tetragonal YZr<sub>4</sub>Ru<sub>5</sub> [P4/mmm] was studied in r²SCAN, where its mean atomic volume equals 18 A^3/atom.
Within PBEsol, a neutral Co-on-V antisite in VMnCo4Ga2 [R-3m] (32-atom cell, from the pure elements) is found to have a defect formation energy of 1.1 eV.
Neutral antisite In on the Cu sublattice (site 2 of 2) in hexagonal MnCu<sub>4</sub>In [P6<sub>3</sub>mc] (36-atom supercell, referenced to the pure elements) was studied in PBEsol (remark: doubtful), where its defect formation energy equals 0.9 eV.
A neutral vacancy on the Au sublattice in trigonal Ni<sub>3</sub>Au<sub>2</sub>CuSn<sub>6</sub> [P-3m1] (36-atom supercell, referenced to the pure elements) was studied in OFR2 (remark: doubtful: it includes the strain energy of another functional's geometry), where its defect formation energy equals 1.2 eV.
Within r²SCAN, a (11-20)-oriented surface of trigonal Fe<sub>3</sub>Co<sub>5</sub> [P3m1] (slab thickness = 4.9 Å) (remark: doubtful: the cells may differ in a second way, such as a distortion that only some of them made, so their differences needn't come from the stated change) is found to have a magnetic moment per atom of 2.3 μB per atom.
monoclinic Co<sub>2</sub>Hf<sub>3</sub>Si<sub>4</sub> [C2/m] was studied in HSE03, where its calculated VBM–CBM gap equals 0.0 eV.
Within PBEsol, the (001) surface of Ag2In [Pnma] (13.2 Å film) is found to have an E<sub>vac</sub> − E<sub>F</sub> of 4.2 eV.
Within PBEsol, a (101)-oriented surface of tetragonal Ti<sub>4</sub>NbGa<sub>3</sub> [I4/mcm] (slab thickness = 6.7 Å) is found to have an avg. NN distance r<sub>NN</sub> of 2.612 Å, a height difference between the highest and lowest nuclei in the film of 5.513 Å and a shortest interatomic contact of 2.473 Å.
double perovskite Ba2CdWO6 [Fm-3m] was studied in LDA, where its calculated widest band gap in the vicinity of the Fermi level equals 2.974 eV and its calculated occupied-unoccupied gap equals 2.974 eV.
Within LDA, a neutral vacancy on the Se sublattice (next to 1 Sn and 2 Ta) in triclinic TaSn<sub>2</sub>S<sub>4</sub>Se<sub>2</sub> [P1] (36-atom supercell, referenced to the pure elements) (remark: doubtful: it includes the strain energy of another functional's geometry) is found to have a defect formation energy of 1.5 eV.
Neutral antisite Hg on the Mn sublattice in rhombohedral HgMnO<sub>3</sub> [R-3] (cell size N<sub>atoms</sub> = 40) was studied in HSE06 (remark: doubtful), where its calculated widest band gap in the vicinity of the Fermi level equals 1.154 eV.
Within vdW-DF2, orthorhombic Ba<sub>2</sub>MnTe<sub>3</sub> [Pnma] (remark: not the ground state) is found to have a maximum local spin moment of 4.106 μ_B.
Within r²SCAN, a neutral vacancy on the La sublattice in tetragonal LaRu<sub>2</sub>Sb<sub>2</sub> [P4/nmm] (cell size N<sub>atoms</sub> = 30) is found to have an average DOS within approximately ±0.4 eV of the Fermi level of 0.608 states/eV per atom.
The neutral S self-interstitial in monoclinic NbW<sub>3</sub>S<sub>7</sub>Se [Cm] (cell size N<sub>atoms</sub> = 24) was studied in LDA (remark: doubtful: the cells may differ in a second way, such as a distortion that only some of them made, so their differences needn't come from the stated change), where its average DOS within approximately ±0.4 eV of the Fermi level equals 0.234 states/eV per atom.
Within LDA, the (100) surface of MgAg2SiS4 [I-42m] (5.5 Å film) is found to have an electron affinity χ of 3.6 eV.
Substitutional P on the Ni site in rhombohedral LaNiO<sub>3</sub> [R-3c] (1/8 substitution) was studied in r²SCAN, where its ΔE<sub>sub</sub> equals -5.6 eV.
Within HISS, the (11-20) surface of Ti2AlC [R3m] (9.1 Å film) is found to have an average DOS within approximately ±0.2 eV of the Fermi level of 0.434 states/eV per atom.
Substitutional Au on the Mn site in orthorhombic HMnNiO<sub>3</sub> [Cmc2<sub>1</sub>] (1/4 substitution) was studied in r2SCAN-L, where its total spin magnetic moment of the cell equals 4 μ_B and its maximum local spin moment equals 3.571 μ_B.
Within r²SCAN, a (001)-oriented surface of tetragonal Pd<sub>4</sub>Te [P-42<sub>1</sub>c] (slab thickness = 11.5 Å) is found to have an avg. NN distance r<sub>NN</sub> of 2.604 Å, a height difference between the highest and lowest nuclei in the film of 9.719 Å and a shortest interatomic contact of 2.584 Å.
Substitutional As on the Te site (site 2 of 3) in monoclinic Mg<sub>2</sub>Cd<sub>2</sub>SeTe<sub>3</sub> [C2] (1/12 substitution) was studied in PBEsol (remark: doubtful: the moment doesn't fit the electron count, so bands are partly filled on this k-mesh), where its total spin magnetic moment of the cell equals 0.657 μ_B and its maximum local spin moment equals 0.157 μ_B.
hexagonal Ca<sub>2</sub>Ag [P-62m] was studied in r²SCAN, where its cell length a equals 8.255 Å, its unit-cell parameter c equals 4.665 Å, its theoretical density equals 3.402 g/cm³, its avg. NN distance r<sub>NN</sub> equals 3.203 Å and its shortest interatomic contact equals 3.113 Å.
A (100)-oriented surface of tetragonal In<sub>4</sub>AlN<sub>5</sub> [I-4m2] (slab thickness = 3.4 Å) was studied in HSE12 (remark: doubtful: the cells may differ in a second way, such as a distortion that only some of them made, so their differences needn't come from the stated change), where its calculated smallest valence-to-conduction band gap at the same k-point equals 2.271 eV.
Substitutional As on the Se site (site 2 of 4) in orthorhombic NbW<sub>3</sub>Se<sub>8</sub> [Pmm2] (1/16 substitution) was studied in rev-vdW-DF2, where its ΔE<sub>sub</sub> equals 1.5 eV.
Substitutional Sb on the B site in wurtzite BP (1/36 substitution) was studied in r²SCAN (remark: doubtful), where its ΔE<sub>sub</sub> equals 7.0 eV.
Within r²SCAN, the (100) surface of Ca6IrAg5 [Cmmm] (7.6 Å film) (remark: doubtful) is found to have an average DOS within approximately ±0.2 eV of the Fermi level of 0.448 states/eV per atom.
LiBaBiCl6 [P312] was studied in PBEsol, where its modulus of rigidity (Hill average) equals 8.45 GPa, its polycrystalline Young's modulus (Hill) equals 22.71 GPa, its C<sub>11</sub> equals 37.41 GPa, its C<sub>12</sub> equals 20.77 GPa, its C<sub>13</sub> equals 19.19 GPa and its C<sub>33</sub> equals 28.35 GPa.
Within HSE06, Al2NP [Pmc21] is found to have a mean atomic volume of 15 A^3/atom.
Within HSE06, substitutional Pb on the Ag site (site 2 of 2) in tetragonal MgAg<sub>2</sub>SnTe<sub>4</sub> [I-4] (1/8 substitution) (remark: doubtful) is found to have a ΔE<sub>sub</sub> of 0.9 eV.
Neutral antisite Pd on the Pt sublattice in hexagonal PtPd [P-6m2] (Pt-rich environment, 36 atoms per supercell) was studied in HSE06 (remark: doubtful: it includes the strain energy of another functional's geometry), where its defect formation energy equals 0.1 eV.
Within optPBE-vdW, a (100)-oriented surface of orthorhombic Hg<sub>3</sub>STe<sub>2</sub> [Imm2] (slab thickness = 4.5 Å) is found to have a surface formation energy of 0.2 J/m2.
Within PET-OMAD-S (machine-learned potential), trigonal RuRh<sub>4</sub>Pt<sub>7</sub> [P-3m1] is found to have a modulus of rigidity (Hill average) of 110.5 GPa, a polycrystalline Young's modulus (Hill) of 292.3 GPa, a C<sub>11</sub> of 441.8 GPa, a C<sub>12</sub> of 208.4 GPa, a C<sub>13</sub> of 178.1 GPa and a C<sub>33</sub> of 457.9 GPa.
Within HSE06+D3, BaSr5S3I6 [Cm] is found to have a calculated VBM–CBM gap of 3.9 eV.